Calculated properties

We ran rev-vdW-DF2 on the reaction HI* → H* + I* on Mo(110) precovered with 2.3 (Cp) per nm² (1.75 nm² cell) (remark: this method missed its lab check on clean surfaces' barriers; any barrier to entering the layer is left out; the saddle is mainly another motion than the bond's breaking) and found that its transition-state energy referenced to the vapor-phase reactant is -0.85 eV.